According to r2SCAN meta-GGA, the (110) surface of tetragonal Sc₅IrNi₄ (P4/mmm) (4.4 Å film) has an E_vac − EF of 3.30 eV.

At the DFT (PBEsol) level, the (110) surface of Co5GeSi4 (P4/m) (18.1 Å film) shows a computed band gap of 0.00 eV.